RPBE gives lithium niobate (R3c) (LiNbO$_{3}$-type, (01$\bar{1}$2)[0$\bar{1}$11] shear, other stress components relaxed) (remark: not checked against measurements) an engineering shear strain at peak shear stress of 10.5 %.